DFT results

InGaZnO4 (amorphous, low density, 4.75 g/cm³), Ga atom (bonded to 4 O; 3.99 Å from the defect) at an O vacancy (charge +2; the missing O was bonded to 3 In and 1 Ga; nearest metals In at 2.4 Å, In at 2.6 Å, Ga at 2.7 Å, In at 3.0 Å and Zn at 3.6 Å); HSE06 on r²SCAN geometries (remark: such values missed their lab check; a learned potential made the glass; the structure isn't a minimum in HSE06; includes a lasting rearrangement of the glass); ⁷¹Ga C_Q -26.5 MHz